Simulation summary

Calculations on an O atom (bonded to 1 Ga and 2 Zn; 3.21 Å from the defect) at interstitial H (charge +1; as a hydroxyl; nearest metals Zn at 2.3 Å, Zn at 2.4 Å, In at 2.6 Å, Zn at 2.7 Å and Ga at 2.9 Å) in a-InGaZnO₄ at a low density of 4.75 g/cm³ with r²SCAN (remark: not checked against measurements; a learned potential made the glass; without the cell's charged background, about 0.2 eV higher per unit of positive charge; with the core hole its sign may differ) yield an O 1s BE shift (initial state only) vs. mean O BE of the defect-free film of 0.03 eV and an initial-state chemical shift of the O 1s XPS binding energy from the same atom's defect-free value of 0.25 eV. With scalar-relativistic MP2, we obtain for the H + Li system (two neutral atoms in free space) (lowest potential curve found, separated-atom asymptote set to zero) (remark: not checked against measurements) an interaction energy ΔE_int at 1.1 Å of -0.745 eV and an interaction energy ΔE_int at 1.2 Å of -1.433 eV. Calculations on an In atom (neighbours O at 2.14, 2.17, 2.25, 2.27 and 2.64 Å; nearest metal Zn at 2.84 Å; 1.81 Å from the defect) with the most spin in its sphere at an O vacancy (charge +1; the missing O was bonded to 2 In and 1 Zn; nearest metals Zn at 1.7 Å, In at 1.8 Å, In at 2.3 Å, In at 3.3 Å and Zn at 3.6 Å) in amorphous oxide of In and Zn in the atomic ratio 1:2 with r²SCAN (remark: a learned potential made the glass; this form is never the stable one in HSE06) yield a spin-up minus spin-down s-electron count in the atomic PAW sphere of 0.068 electrons, a p-electron spin moment of the atom within its PAW sphere of 0.063 electrons and a n_d↑ − n_d↓ in the atom's PAW sphere of 0.009 electrons. Calculations on the Σ29 (520)[001] symmetric tilt grain boundary in bcc Ta with RPBE (remark: the same calculation in r2SCAN missed its lab check) yield a grain-boundary energy, γ_GB of 1.507 J/m2. With B2GP-PLYP-D3(BJ)//ωB97X-D3(BJ), we obtain for gas-phase negative ion formation via e⁻ + BOI → BI + O⁻ (remark: not checked against measurements) a 0 K thermochemical threshold energy of 7.21 eV. With PBEsol ΔSCF on r²SCAN+rVV10 geometries, we obtain for a Cl atom (bonded to Mo; Cl-Mo 2.24 Å) of intact adsorbed MoOCl4 on dehydrated a-SiO₂ surface carrying free OH groups (1.4 per nm²) alongside strained, exposed Si atoms (θ = 0.69 nm⁻²) (remark: its lab check passed, but had no case like this; one small patch, and a learned potential made the glass; the surface is metastable, as it has a lower form; at best metastable, as a reacted form is lower; less sure, as electrons probably drifted into a level that the hole pulls down) a binding energy E_b of the chlorine 2p3/2 level with respect to the vacuum level of the surface without adsorbates (calibrated to one measured line) of 205.96 eV. Calculations on GaN:Er (16.7 cat%), layered hexagonal structure with the layers fixed flat (unstressed, disorder represented by a single Ga₄₀Er₈N₄₈ quasirandom cell) with LDA (remark: not checked against measurements) yield a cell parameter a of 3.392 Å and a c of 4.663 Å. Calculations on gaseous CH2FBr (name: bromofluoromethane) with binary-encounter-Bethe (BEB) theory on Hartree-Fock orbitals with an ωB97M-V threshold (remark: not checked against measurements) yield a peak value of the total electron ionisation cross-section Q_ion of 7.08 Å² and an incident electron energy at maximum ionization cross section of 78 eV. With r²SCAN, we obtain for W substituting for Ni at the Σ5 (310)[001] symmetric tilt grain boundary in CsCl-type NiAl (3.86 solute atoms per nm²) a minimum W-Al internuclear distance of 2.70 Å, a minimum W-Ni internuclear distance of 2.75 Å, a closest W-W approach of 2.86 Å and a grain boundary expansion relative to the clean boundary, measured along the boundary normal of 0.22 Å. Calculations on the CHCO* fragmentation step giving CH* + CO* on an Rh(111) slab with rev-vdW-DF2 yield a TS bond distance of the cleaving C–C bond of 1.59 Å, a magnitude of the TS imaginary frequency with the slab atoms held fixed of 171 cm-1, a transition-state net Bader charge of the adsorbate of -0.51 e and a ΔZPE‡ (forward) of -0.06 eV. With LDA, we obtain for TiO₂ in the rutile structure with Al on 2 of the Ti sites and 1 O site left vacant in 8 formula units (most stable structure found, P1 symmetry, monodomain (101) film epitaxially constrained to RuO₂, axes referred to ideal rutile, evaluated at fixed strain and 0 K) (remark: the same calculation in r2SCAN+rVV10 missed its lab check; r2SCAN+rVV10 missed a lab check of how strain shifts anatase's soft mode; undoped rutile TiO2 comes out much too soft) an out-of-plane induced polarization at 1 MV/cm (softer sense) of 5.18 μC/cm² and an electrostatic energy density stored at 1 MV/cm in the dielectrically softer direction along the film normal of 2.58 J/cm³. With rev-vdW-DF2, we obtain for SiH₄* → SiH₃* + H* on Mo(110) precovered with 6.2 Br/nm² (lateral cell area: 1.12 nm²) (remark: this method missed its lab check on clean surfaces' barriers; an adsorbed state may be short-lived) a reverse barrier height, E_b,rev, from products at infinite separation on the surface of 0.85 eV.